With vdW-DF3-opt1, we obtain for a (100)-oriented surface of GaPd₂Sc₂ (space group Immm) (t_film = 8.5 Å) a work function of 4.29 eV.
With AM05, we obtain for a (110)-oriented surface of AuPd₅Mg₄ (space group P4/mmm) (t_film = 9.1 Å) a work function of 3.89 eV.
Calculations on the (110) surface of SrRhAuGa2 (space group P4/nmm) (4.4 Å film) with r2SCAN+D3(BJ)-ATM yield a work function of 3.87 eV.
With DFT (PBEsol), we obtain for a (101)-oriented slab of In₂Pd₄La (~9 Å thick, indexed on the ordered crystal's axes, outermost In replaced by Cd) a work function of 4.47 eV.
With r2SCAN+SOC, we obtain for a (100)-oriented surface of Al₂InZn₂ (space group I4/mmm) (t_film = 7.9 Å) a work function of 4.48 eV.
Calculations on a (101)-oriented surface of IrTaCa (space group P4/nmm) (t_film = 3.7 Å) with DFT (r2SCAN) yield a work function of 3.61 eV.
With DFT (PBEsol), we obtain for a (110)-oriented surface of AlCu₂TeSe₂ (space group Cmc2₁) (t_film = 11.9 Å) a work function of 5.24 eV.
With DFT (r2SCAN), we obtain for a (110)-oriented slab of CdLi₂Sb (with a thickness of about 7 Å) a work function of 3.87 eV.
Calculations on a (100)-oriented slab of PtLa₃Te₂ (~9 Å thick, indexed on the ordered crystal's axes) with DFT (PBEsol) yield a work function of 3.08 eV.
With DFT (PBEsol), we obtain for a (010)-oriented surface of Ir₂Ti (space group Cmmm) (t_film = 5.9 Å) a work function of 5.11 eV.
With OFR2, we obtain for a (110)-oriented slab of CuPd₂Mg (with a thickness of about 11 Å) a work function of 4.28 eV.
Calculations on the (100) surface of SrNiGa3 (space group I4mm) (4.3 Å film) with DFT (PBEsol) yield a work function of 3.40 eV.
With DFT (LDA), we obtain for a (100)-oriented slab of Al₃Ag₄ (~11 Å slab cut parallel to {211} of the cubic parent structure, with Cu occupying the outermost Ag sites) a work function of 4.57 eV.
With HSEsol, we obtain for a (11-20)-oriented surface of Cu₂Ni₇ (space group P-31m) (t_film = 8.5 Å) (remark: doubtful: the cells may be in different spin or electronic states, so their differences needn't come from the stated change) a work function of 4.37 eV.
With DFT (PBEsol), we obtain for a (100)-oriented slab of Al₂VTi (thickness ≈ 8 Å, indexed as {110} in the underlying tetragonal cell) a work function of 4.26 eV.
Calculations on the (001) surface of Co3Si (space group Cmcm) (3.6 Å film) with DFT (r2SCAN) yield a work function of 4.64 eV.